DFT results

Crystal & Space group & Case & Method & Remark & Result \\
\hline
Ba1 Cd1 Pt4 & F-43m & biaxial ε$_{∥}$ = -2%, (001) plane & hybrid DFT (HSE06) & - & volume per atom 19.1 Å^3/atom \\
As2 Ga7 P3 Sb2 & R3m & - & DFT (PBEsol) & without LO-TO splitting & highest optical phonon frequency at Γ 361 cm^-1 \\
Ca1 O6 Pb1 Sr1 Zr1 & R3 & - & DFT (r2SCAN) & - & heat of formation -2.75 eV/atom \\
Al1 Ga1 Sc1 & I4/mmm & - & DFT (PBEsol) & - & heat of formation -0.56 eV/atom \\
Mo5 Ta4 & P-3m1 & - & hybrid DFT (HSE06) & doubtful: it includes the strain energy of another functional's geometry & heat of formation -0.21 eV/atom \\
Cu1 S2 Se1 Sn1 Y1 & Cc & - & DFT (PBEsol) & - & heat of formation -1.07 eV/atom \\
Ag2 As1 Cu1 S4 & I-4 & - & rSCAN & - & directionally averaged hole effective mass (harmonic mean) 0.313 mₑ \\
Ni1 Pd1 Pt2 V2 & Pmm2 & - & DFT (r2SCAN) & - & theoretical density 13.40 g/cm3; mean nearest-neighbour distance 2.585 Å; a-axis lattice constant 2.695 Å; unit cell dimension b 3.685 Å; unit-cell parameter c 8.196 Å; mean bond length at the Pt site for 12-fold coordination 2.695 Å \\